ordered ZnPbS0.5SeTe0.5 (space group Amm2, #38) by PBEsol -> onset of the high-absorption region (α ≥ 10/μm) 1.508 eV, R(589 nm) 38.94 %, index of refraction n for 589 nm light 3.662, optical constant k at λ = 589 nm 1.502, index of refraction n for 193 nm light 1.437, optical constant k at λ = 193 nm 1.798
SnZrO3 (space group Amm2, #38) by PBEsol -> onset of the high-absorption region (α ≥ 10/μm) 3.068 eV, R(589 nm) 22.29 %, index of refraction n for 589 nm light 2.789, optical constant k at λ = 589 nm 0.000, index of refraction n for 193 nm light 2.269, optical constant k at λ = 193 nm 2.084
HfPtS3Te (space group P3m1, #156), +4.5% axial strain along [0001] at fixed cross-section by r2SCAN+rVV10 -> onset of the high-absorption region (α ≥ 10/μm) 1.480 eV, R(589 nm) 35.60 %, index of refraction n for 589 nm light 3.399, optical constant k at λ = 589 nm 1.327, index of refraction n for 193 nm light 2.347, optical constant k at λ = 193 nm 1.975
Pb2YSbO6 (space group Fm-3m, #225), at the lattice parameters of Ba2YSbO6 by HSE06 (remark: doubtful: the k-mesh, or the interpolation on it, may be too coarse) -> onset of the high-absorption region (α ≥ 10/μm) 4.464 eV
CaCdC2O6 (space group R-3) by HSE06 -> onset of the high-absorption region (α ≥ 10/μm) 6.833 eV, R(589 nm) 6.113 %, index of refraction n for 589 nm light 1.657, optical constant k at λ = 589 nm 0.000, index of refraction n for 193 nm light 1.972, optical constant k at λ = 193 nm 0.007
SrCu2SiS4 (space group I-42m) by evGW@r2SCAN -> onset of the high-absorption region (α ≥ 10/μm) 3.642 eV, R(589 nm) 19.00 %, index of refraction n for 589 nm light 2.545, optical constant k at λ = 589 nm 0.000, index of refraction n for 193 nm light 2.591, optical constant k at λ = 193 nm 1.031
fcc Ar (space group Fm-3m) by LDA -> onset of the high-absorption region (α ≥ 10/μm) 8.714 eV, R(589 nm) 2.312 %, index of refraction n for 589 nm light 1.359, optical constant k at λ = 589 nm 0.000, index of refraction n for 193 nm light 1.444, optical constant k at λ = 193 nm 0.000; vs observed: refractive index 1.291 (solid, at 589 nm, 20 K)
ordered MgSn0.5Si0.5As2 (space group I-4, #82), biaxially strained by -2% in the (100) plane by HSE06 -> onset of the high-absorption region (α ≥ 10/μm) 2.687 eV, R(589 nm) 29.45 %, index of refraction n for 589 nm light 3.372, optical constant k at λ = 589 nm 0.063, index of refraction n for 193 nm light 1.794, optical constant k at λ = 193 nm 2.385
Pb2H3Cl (space group P-3m1) by HSE06 -> onset of the high-absorption region (α ≥ 10/μm) 2.519 eV, R(589 nm) 30.00 %, index of refraction n for 589 nm light 3.422, optical constant k at λ = 589 nm 0.000, index of refraction n for 193 nm light 1.393, optical constant k at λ = 193 nm 2.399
Ga2SiSe (space group I-42d, #122), sheared by +1.5% between the [100] and [001] axes by HSE06 -> onset of the high-absorption region (α ≥ 10/μm) 2.529 eV, R(589 nm) 33.46 %, index of refraction n for 589 nm light 3.738, optical constant k at λ = 589 nm 0.152, index of refraction n for 193 nm light 1.790, optical constant k at λ = 193 nm 2.672
HfV2WO10 (space group P4, #75), at p = 10 GPa by HSE06 -> onset of the high-absorption region (α ≥ 10/μm) 4.624 eV, R(589 nm) 15.22 %, index of refraction n for 589 nm light 2.279, optical constant k at λ = 589 nm 0.000, index of refraction n for 193 nm light 2.182, optical constant k at λ = 193 nm 1.305
Ge2C3 (space group C2/m, #12) by HSE06 -> onset of the high-absorption region (α ≥ 10/μm) 3.031 eV, R(589 nm) 28.46 %, index of refraction n for 589 nm light 3.286, optical constant k at λ = 589 nm 0.059, index of refraction n for 193 nm light 3.160, optical constant k at λ = 193 nm 2.277
Ba3SnO4 (space group Amm2, #38) by SCAN -> onset of the high-absorption region (α ≥ 10/μm) 2.995 eV, R(589 nm) 16.48 %, index of refraction n for 589 nm light 2.367, optical constant k at λ = 589 nm 0.000, index of refraction n for 193 nm light 2.059, optical constant k at λ = 193 nm 0.911
Ga2Al4As3Sb3 (space group P3m1) by r²SCAN -> onset of the high-absorption region (α ≥ 10/μm) 2.189 eV, R(589 nm) 35.13 %, index of refraction n for 589 nm light 3.869, optical constant k at λ = 589 nm 0.391, index of refraction n for 193 nm light 1.101, optical constant k at λ = 193 nm 2.539
Cd4Hf3SnO12 (space group P-1, #2), uniaxial [001] strain of -1.5% by PBEsol -> onset of the high-absorption region (α ≥ 10/μm) 3.681 eV, R(589 nm) 16.78 %, index of refraction n for 589 nm light 2.388, optical constant k at λ = 589 nm 0.001, index of refraction n for 193 nm light 2.380, optical constant k at λ = 193 nm 1.411
Ag2Li2TiS4 (space group I-42m), -1% uniaxial strain along [001] by r²SCAN -> onset of the high-absorption region (α ≥ 10/μm) 2.511 eV, R(589 nm) 24.72 %, index of refraction n for 589 nm light 2.978, optical constant k at λ = 589 nm 0.007, index of refraction n for 193 nm light 2.009, optical constant k at λ = 193 nm 0.926
ordered CdS0.75Te0.125Se0.125 (space group Pm, #6), at the lattice parameters of Hg8S6TeSe by HSE06 -> onset of the high-absorption region (α ≥ 10/μm) 3.307 eV, R(589 nm) 20.21 %, index of refraction n for 589 nm light 2.629, optical constant k at λ = 589 nm 0.096, index of refraction n for 193 nm light 2.172, optical constant k at λ = 193 nm 1.540
CaSn2Se3 (space group P-3m1, #164) by LDA -> onset of the high-absorption region (α ≥ 10/μm) 1.619 eV, R(589 nm) 47.16 %, index of refraction n for 589 nm light 5.142, optical constant k at λ = 589 nm 1.095, index of refraction n for 193 nm light 0.930, optical constant k at λ = 193 nm 1.697
RbAlS2 (space group C2/c) by TASK -> onset of the high-absorption region (α ≥ 10/μm) 6.663 eV, R(589 nm) 7.668 %, index of refraction n for 589 nm light 1.766, optical constant k at λ = 589 nm 0.000, index of refraction n for 193 nm light 2.298, optical constant k at λ = 193 nm 0.116
ordered Sr0.5Ca0.5S2 (space group P4/nbm, #125) by TASK -> onset of the high-absorption region (α ≥ 10/μm) 4.548 eV, R(589 nm) 14.89 %, index of refraction n for 589 nm light 2.257, optical constant k at λ = 589 nm 0.000, index of refraction n for 193 nm light 2.172, optical constant k at λ = 193 nm 1.631
InLaGe2O7 (space group C2/m, #12) by HSE06 -> onset of the high-absorption region (α ≥ 10/μm) 5.730 eV, R(589 nm) 9.279 %, index of refraction n for 589 nm light 1.876, optical constant k at λ = 589 nm 0.000, index of refraction n for 193 nm light 2.242, optical constant k at λ = 193 nm 0.273
Sr2BiSbO6 (space group R-3, #148) by PBEsol -> onset of the high-absorption region (α ≥ 10/μm) 2.864 eV, R(589 nm) 18.52 %, index of refraction n for 589 nm light 2.511, optical constant k at λ = 589 nm 0.000, index of refraction n for 193 nm light 1.936, optical constant k at λ = 193 nm 1.081
titanite-type CaGe2O5 (space group C2/c, #15), at p = 8 GPa by PBEsol -> onset of the high-absorption region (α ≥ 10/μm) 4.718 eV, R(589 nm) 11.60 %, index of refraction n for 589 nm light 2.033, optical constant k at λ = 589 nm 0.000, index of refraction n for 193 nm light 2.381, optical constant k at λ = 193 nm 0.492
8H-SiC, sheared by +5.4% between the [11-20] and [1-100] axes by r²SCAN -> onset of the high-absorption region (α ≥ 10/μm) 5.066 eV, R(589 nm) 20.48 %, index of refraction n for 589 nm light 2.654, optical constant k at λ = 589 nm 0.000, index of refraction n for 193 nm light 4.043, optical constant k at λ = 193 nm 1.156; vs observed: unstrained SiC (phase not stated): refractive index 2.654
CdTiO3 (space group Pnma), +1.6% uniaxial strain along [001] by EV93 -> onset of the high-absorption region (α ≥ 10/μm) 2.701 eV, R(589 nm) 24.20 %, index of refraction n for 589 nm light 2.936, optical constant k at λ = 589 nm 0.000, index of refraction n for 193 nm light 1.867, optical constant k at λ = 193 nm 1.280
Cs2LiAlH6 (space group Fm-3m), on the lattice of Rb2LiAlH6 by LAK -> onset of the high-absorption region (α ≥ 10/μm) 5.191 eV, R(589 nm) 11.09 %, index of refraction n for 589 nm light 1.998, optical constant k at λ = 589 nm 0.000, index of refraction n for 193 nm light 2.708, optical constant k at λ = 193 nm 1.162
HfTi2S4Se2 (space group P-3m1, #164) by r2SCAN+D3(BJ) -> onset of the high-absorption region (α ≥ 10/μm) 1.260 eV, R(589 nm) 32.31 %, index of refraction n for 589 nm light 2.668, optical constant k at λ = 589 nm 1.520, index of refraction n for 193 nm light 1.796, optical constant k at λ = 193 nm 1.693
ordered Ba0.25Sr0.75O2 (space group Pmm2, #25), sheared by +1.12% between the [001] and [100] axes by PBEsol -> onset of the high-absorption region (α ≥ 10/μm) 5.426 eV, R(589 nm) 8.641 %, index of refraction n for 589 nm light 1.833, optical constant k at λ = 589 nm 0.000, index of refraction n for 193 nm light 2.174, optical constant k at λ = 193 nm 0.316
In3GaAl2Sb5P (space group Cm) by PBEsol0 -> onset of the high-absorption region (α ≥ 10/μm) 2.323 eV, R(589 nm) 34.05 %, index of refraction n for 589 nm light 3.774, optical constant k at λ = 589 nm 0.316, index of refraction n for 193 nm light 1.210, optical constant k at λ = 193 nm 2.788
LaYbH2O4 (space group Pm, #6), biaxially strained by -0.8% in the (100) plane by r²SCAN -> onset of the high-absorption region (α ≥ 10/μm) 5.444 eV, R(589 nm) 10.22 %, index of refraction n for 589 nm light 1.940, optical constant k at λ = 589 nm 0.000, index of refraction n for 193 nm light 2.475, optical constant k at λ = 193 nm 0.609
Ba4Ga6O12S (space group I-43m, #217), at the lattice parameters of Sr4Ga6O12S by PBEsol -> onset of the high-absorption region (α ≥ 10/μm) 4.306 eV, R(589 nm) 10.15 %, index of refraction n for 589 nm light 1.935, optical constant k at λ = 589 nm 0.000, index of refraction n for 193 nm light 1.915, optical constant k at λ = 193 nm 0.629
NiAs-type BaO by HSE06 -> onset of the high-absorption region (α ≥ 10/μm) 5.133 eV, R(589 nm) 10.84 %, index of refraction n for 589 nm light 1.982, optical constant k at λ = 589 nm 0.000, index of refraction n for 193 nm light 2.330; vs observed: BaO (Fm-3m): refractive index 1.98 (at 589.3 nm, 293 K)